Crystal  Space group  Case  Theory  Remark  Result
CTa  I4/mmm  neutral vacancy on the C sublattice (VC), -1.6% biaxial strain in the (001) plane, 32-atom supercell  PBEsol  -  avg. 1NN radial relaxation around the defect (+ outward, − inward) 0.023 Å; largest displacement magnitude among host-lattice atoms 0.035 Å
BiIn₃Sb₂Te₉  P1  -  r2SCAN+D3(BJ)  -  a 4.280 Å; b-axis length 10.58 Å; unit-cell parameter c 11.30 Å
In3Al2N5  R-3m  neutral In vacancy (site 2 of 2), 40-atom cell, from the pure elements  PBEsol  doubtful  E_form 3.95 eV
AlCu₄ (101̄0)  P3̄m1  9.1 Å thick layer  PBEsol  -  near-Fermi-level density of states (DOS, window half-width ≈ 0.2 eV) 0.328 states/eV per atom